First-principles data

Within DFT (r2SCAN), TaTi4C5 (I4/m) is found to have a mean on site force constant (Ti) of 264 N/m, a mean on site force constant (Ta) of 331 N/m and a mean on site force constant (C) of 258 N/m.
Ir2LaAs2 (P4/nmm) was studied in DFT (r2SCAN), where its mean on site force constant (La) equals 107 N/m, its mean on site force constant (Ir) equals 166 N/m and its mean on site force constant (As) equals 181 N/m.
VCu3Te2Se2 (Cmm2) was studied in DFT (r2SCAN), where its mean on site force constant (Cu) equals 88 N/m, its mean on site force constant (V) equals 257 N/m, its mean on site force constant (Te) equals 141 N/m and its mean on site force constant (Se) equals 150 N/m.
NiCo4 (I4/m) was studied in DFT (r2SCAN), where its mean on site force constant (Co) equals 145 N/m and its mean on site force constant (Ni) equals 149 N/m.
ZrLa2O5 (Pnma) was studied in DFT (r2SCAN), where its mean on site force constant (La) equals 189 N/m, its mean on site force constant (Zr) equals 351 N/m and its mean on site force constant (O) equals 150 N/m.
Within r2SCAN+U, BaMnCO3F2 (P6_3/m) is found to have a mean on site force constant (Ba) of 76 N/m, a mean on site force constant (Mn) of 166 N/m, a mean on site force constant (C) of 921 N/m, a mean on site force constant (O) of 397 N/m and a mean on site force constant (F) of 69 N/m.
ZnErRbTe3 (Cmcm) was studied in r2SCAN+rVV10, where its mean on site force constant (Rb) equals 25 N/m, its mean on site force constant (Er) equals 98 N/m, its mean on site force constant (Zn) equals 76 N/m and its mean on site force constant (Te) equals 88 N/m.
Within r2SCAN+rVV10, Ga2TeSe2 (Cc) is found to have a mean on site force constant (Ga) of 146 N/m, a mean on site force constant (Te) of 123 N/m and a mean on site force constant (Se) of 124 N/m.
Within DFT (r2SCAN), FeSbS (P21/c) is found to have a mean on site force constant (Fe) of 259 N/m, a mean on site force constant (Sb) of 180 N/m and a mean on site force constant (S) of 209 N/m.
Within r2SCAN+U, MnZr(BO3)2 (R-3) is found to have a mean on site force constant (Mn) of 119 N/m, a mean on site force constant (Zr) of 337 N/m, a mean on site force constant (B) of 606 N/m and a mean on site force constant (O) of 321 N/m.
Within DFT (r2SCAN), RhGaZn3O6 (R3m) is found to have a mean on site force constant (Zn) of 179 N/m, a mean on site force constant (Ga) of 347 N/m, a mean on site force constant (Rh) of 439 N/m and a mean on site force constant (O) of 234 N/m.
Within DFT (r2SCAN), moganite (SiO2) (C2/c) is found to have a mean on site force constant (Si) of 788 N/m and a mean on site force constant (O) of 418 N/m.
Within DFT (r2SCAN), monoclinic Ga2S3 is found to have a mean on site force constant (Ga) of 184 N/m and a mean on site force constant (S) of 154 N/m.
Y2In2SeS3 (P3m1) was studied in r2SCAN+rVV10, where its mean on site force constant (Y) equals 134 N/m, its mean on site force constant (In) equals 19 N/m, its mean on site force constant (Se) equals 86 N/m and its mean on site force constant (S) equals 85 N/m.
Zr3O3N2 (Cm) was studied in DFT (r2SCAN), where its mean on site force constant (Zr) equals 340 N/m, its mean on site force constant (O) equals 195 N/m and its mean on site force constant (N) equals 256 N/m.
Ga2SiS (I-42d) was studied in DFT (r2SCAN), where its mean on site force constant (Ga) equals 141 N/m, its mean on site force constant (Si) equals 206 N/m and its mean on site force constant (S) equals 120 N/m.
PaAcS4 (P4/mmm) was studied in r2SCAN+rVV10, where its mean on site force constant (Ac) equals 129 N/m, its mean on site force constant (Pa) equals 157 N/m and its mean on site force constant (S) equals 100 N/m.
Within DFT (r2SCAN), anti-CdI2-type Ti2O (P-3m1) is found to have a mean on site force constant (Ti) of 202 N/m and a mean on site force constant (O) of 169 N/m.
Within DFT (r2SCAN), Ba2ZnIrO6 (Fm-3m) is found to have a mean on site force constant (Ba) of 109 N/m, a mean on site force constant (Zn) of 100 N/m, a mean on site force constant (Ir) of 693 N/m and a mean on site force constant (O) of 164 N/m.
Ba3Bi(BO3)3 (R-3) was studied in DFT (r2SCAN), where its mean on site force constant (Ba) equals 101 N/m, its mean on site force constant (Bi) equals 178 N/m, its mean on site force constant (B) equals 590 N/m and its mean on site force constant (O) equals 266 N/m.
Within DFT (r2SCAN), Li2BeCl4 (Pnma) is found to have a mean on site force constant (Li) of 24 N/m, a mean on site force constant (Be) of 142 N/m and a mean on site force constant (Cl) of 80 N/m.
Within r2SCAN+rVV10, AgYTe2 (P3m1) is found to have a mean on site force constant (Ag) of 46 N/m, a mean on site force constant (Y) of 89 N/m and a mean on site force constant (Te) of 94 N/m.
Ca3Sr2As4 (P2_1/c) was studied in r2SCAN+rVV10, where its mean on site force constant (Sr) equals 70 N/m, its mean on site force constant (Ca) equals 76 N/m and its mean on site force constant (As) equals 87 N/m.
Within DFT (r2SCAN), monoclinic AgSbS2 (C2/c) is found to have a mean on site force constant (Ag) of 57 N/m, a mean on site force constant (Sb) of 139 N/m and a mean on site force constant (S) of 109 N/m.
Pd20Mn3P6 (Fm-3m) was studied in DFT (r2SCAN), where its mean on site force constant (Mn) equals 46 N/m, its mean on site force constant (Pd) equals 124 N/m and its mean on site force constant (P) equals 181 N/m.
Na3Y2ScSe6 (C2/m) was studied in r2SCAN+rVV10, where its mean on site force constant (Na) equals 32 N/m, its mean on site force constant (Y) equals 129 N/m, its mean on site force constant (Sc) equals 105 N/m and its mean on site force constant (Se) equals 95 N/m.
YOS (Cmce) was studied in DFT (r2SCAN), where its mean on site force constant (Y) equals 202 N/m, its mean on site force constant (O) equals 170 N/m and its mean on site force constant (S) equals 141 N/m.
Within DFT (r2SCAN), YB2C2 (P4/mbm) is found to have a mean on site force constant (Y) of 148 N/m, a mean on site force constant (B) of 383 N/m and a mean on site force constant (C) of 417 N/m.
SrGeOS2 (P2_12_12_1) was studied in DFT (r2SCAN), where its mean on site force constant (Sr) equals 70 N/m, its mean on site force constant (Ge) equals 409 N/m, its mean on site force constant (O) equals 273 N/m and its mean on site force constant (S) equals 126 N/m.
Within DFT (r2SCAN), KCdCO3F (P-6c2) is found to have a mean on site force constant (K) of 37 N/m, a mean on site force constant (Cd) of 156 N/m, a mean on site force constant (C) of 894 N/m, a mean on site force constant (O) of 389 N/m and a mean on site force constant (F) of 67 N/m.
PtPdTeO6 (P-31c) was studied in DFT (r2SCAN), where its mean on site force constant (Pd) equals 162 N/m, its mean on site force constant (Pt) equals 718 N/m, its mean on site force constant (Te) equals 630 N/m and its mean on site force constant (O) equals 240 N/m.
Ca3LiSbO6 (R-3c) was studied in DFT (r2SCAN), where its mean on site force constant (Li) equals 40 N/m, its mean on site force constant (Ca) equals 130 N/m, its mean on site force constant (Sb) equals 668 N/m and its mean on site force constant (O) equals 184 N/m.